DFT results

pristine TiN(100), Si atom (bonded to 2 N and 2 C) of intact adsorbed SiMe2(NMe2)2, adsorbed at a surface density of 0.86 × 10¹⁴ per cm²; PBEsol ΔSCF on r²SCAN+rVV10 geometries (remark: not checked against measurements; the hole is probably overscreened in this small cell); core-level Si 2p3/2 binding-energy shift (relative to Si bonded to 2 N and 2 C in gaseous SiMe2(NMe2)2, after adding the adsorbate-free surface's work function): -0.10 eV